First-principles data

Q: What does r2SCAN + Kubo-Greenwood on PBEsol geometries give for randomly distributed substitutional Sn on Ru sites in Ru (P6_3/mmc, hexagonal) (12.0 defects per 100 lattice sites, static lattice, directionally averaged)?
A: The residual resistivity is 86.6 μΩ cm and the residual resistivity per defect concentration is 7.2 μΩ cm per % of sites.

Task: estimate the B2GP-PLYP-D3(BJ)//ωB97X-D3(BJ) result for the gas-phase dissociation VH(vinyl)3 → VH(vinyl)2 + C2H3 (remark: not checked against measurements).
Answer: bond dissociation energy at 0 K 2.37 eV

Task: estimate the binary-encounter-Bethe (BEB) theory on G0W0 levels//ωB97X-D3(BJ) result for gaseous PBr3 (name: phosphorus tribromide) (remark: not checked against measurements).
Answer: electron energy at the peak of the ionization cross section 60 eV

Q: What does DFT (r2SCAN) give for substitutional B on the O site in ceria (CeO2) (remark: this charge state isn't settled)?
A: The distance from the B atom to its nearest neighbour, O (charge +2) is 1.36 Å and the displacement of the B atom from the lattice site (charge +2) is 1.09 Å.